Computed values

Compound	System	Method	Remark	Result
single N2 molecule in an interstitial position in amorphous InGaZnO4 cooled from the melt at 270 K/ps	at a site beside a void where it rests at charge 0 as an N2 molecule, with N bonded to no metal, and N bonded to no metal, Fermi level at the conduction band minimum, against N2 gas	DFT-HSE06	a learned potential made the glass; not checked against measurements; without dispersion; one site in one model	energy of formation for charge state 0 1.11 eV
Ru(cyclo[CCHCHCHCH]) adsorbed on Ru(0001) precovered with 3.9 CN per nm²	1.02 nm² cell	optB88-vdW//rev-vdW-DF2	the same calculation in rev-vdW-DF2 missed its lab check on clean surfaces	E_form (ref. Ru(s), CH4(g), H2(g)) 5.21 eV
AlH/Mo(110) adsorption system	-	rev-vdW-DF2	this method missed its lab check; some starts fell apart, so it may be short-lived	ΔE_form with Al(s) and H2(g) as reference states -0.86 eV
NBN adsorbed on Ir(211)	-	rev-vdW-DF2	this method missed its lab check	formation energy E_f with respect to gaseous NH3, BH3 and H2 -0.79 eV